Simulation summary

TaRh₅ (space group Cmmm) / DFT (r2SCAN) / density of states within about 0.2 eV of the Fermi level 0.746 states/eV per atom
TiZn₅Sb (space group P4/mmm) / DFT (LDA) / density of states within about 0.2 eV of the Fermi level 0.538 states/eV per atom
HfZr₃Au₂ (space group P4mm) / r²SCAN+SOC / density of states within about 0.2 eV of the Fermi level 0.411 states/eV per atom
CaCuO2 (space group P4/mmm), +2% uniaxial strain along [100] / MS-PBEl / density of states within about 0.2 eV of the Fermi level 0.177 states/eV per atom / mean Fermi velocity 6.783 10⁵ m/s / energy relative to the unstrained cell 2.786 meV/atom / uniaxial stress, positive in tension 4.070 GPa